HISS predicts that extra O atom at an interstitial site near the amorphous HfO2/amorphous In3GaZn2O8 interface (1.0 Å into the amorphous HfO2 from interface 1, bonded to 1 In + 2 O at charge +2, bonded to 1 Hf + 1 In + 1 Zn at charge -2) (remark: one site in one model; a metastable level in HSE06; the same calculation in HSE06 missed its lab check) has a trap energy E_T − E_V for the -1/-2 transition, with respect to the a-In3GaZn2O8 valence band of 1.66 eV.